Simulation summary

Task: estimate the r²SCAN+rVV10 result for SrP (P$\bar{6}$2m, No. 189).
Answer: ρ 3.50 g/cm^3, energy above the convex hull of competing phases -19 meV per atom and atomisation energy per atom 4.00 eV/atom